When thermal ALD growth of Mo on the Mo(110) surface by alternating (C5H5)2MoH2 and HCHO pulses (doses: 10 Pa for 2 s then 100 Pa for 10 s, with 5 s purges) is calculated with a mean-field microkinetic model on rev-vdW-DF2 (worse than guessing on published processes) (remark: this model missed its lab check; the model has no sink for the precursor's carbon, so any that stays limits growth; saturation is unsure, as dense layers rebuild the surface; no growth of Mo, with solid C favoured; that may be false, as this functional puts deposition too far uphill), the net Mo growth per cycle (100 °C) is 0.00 atoms/nm², the net Mo growth per cycle (200 °C) is 0.00 atoms/nm² and the net Mo growth per cycle (300 °C) is 0.00 atoms/nm².